First-principles data

At the rev-vdW-DF2 level, Mo-site Re paired with a neighbouring Se vacancy in free-standing ML 2H-MoSe2 (remark: not checked against measurements) shows a binding energy Eb (positive = bound) for neutral defects of 0.69 eV.

At the ωB97M-V//ωB97X-D3(BJ) level, the gas-phase electron-impact dissociative ionization SiCl4 + e⁻ → Cl⁺ + SiCl3 + 2e⁻ (remark: not checked against measurements) shows a thermochemical threshold at 0 K of 17.73 eV.

According to RPBE + a Boltzmann size-effect model, AuAl (P21/m, No. 11) (monocrystalline, zero surface specularity, mean over crystallographic orientations) (remark: not checked against measurements; its bulk resistivity comes from a calculation that missed its lab check) has a square-wire resistivity at 295 K and 5 nm linewidth of 44.7 micro-ohm cm, a square-wire resistivity at 295 K and 10 nm linewidth of 29.0 micro-ohm cm, a square-wire resistivity at 295 K and 20 nm linewidth of 21.1 micro-ohm cm and a square-wire resistivity at 295 K and 50 nm linewidth of 16.5 micro-ohm cm.

At the LAK on r²SCAN geometries level, an O atom (bonded to 1 In and 2 Ga at 1.82 to 2.24 Å) in amorphous InGaZnO4 of low density (5.24 g/cm³) (defect-free, quenched sample 6) (remark: such values missed their lab check; a learned potential made the glass) shows a ¹⁷O quadrupole coupling constant (C_Q) of 4.71 MHz.

According to rev-vdW-DF2, the elementary step Ti(NH2)I2* → TiI2* + NH2* on TiN(100) with mixed N/Ti termination (remark: this method missed its lab check) has an activation energy from the adsorbed reactant of 1.40 eV.

At the LDA level, Ce-substituted ZrO2 with the tetragonal P42/nmc structure and an Ce cation fraction of 6.25% (epitaxially strained to the (001) plane of the polar phase at +1% biaxial strain, in its own lowest-energy orientation, single Zr30Ce2O64 SQS) (remark: the same calculation in r2SCAN+rVV10 missed its lab check) shows a total energy difference with respect to the Pca2_1 ferroelectric film of 20.8 meV per formula unit.

According to HSE06-D3(BJ)//r²SCAN+rVV10, the etch step (*Si)SiCl3 + Cl(g) → *Si• + SiCl4(g) (Cl• breaking the last Si-Si back bond) on Si(111) with one H on each top Si atom (periodic surface cell, 1.15 nm² in area) (remark: not checked against measurements) has a ΔE_des of the gaseous product of 0.50 eV.

At the RPBE//r²SCAN+rVV10 level, the reaction C2H2(g) → C2H2* (addition to dangling bonds; one C atom bonds to the bare site) at a bare C atom on 4H-polytype SiC(000-1) otherwise covered by H (H on an adjacent C, 0.98 nm² surface cell) (remark: r2SCAN+rVV10 missed its lab check on barriers) shows an activation energy from the adsorbed state of 0.42 eV, an apparent activation energy (TS relative to the separated reactants) of 0.43 eV and a reverse barrier of 1.13 eV.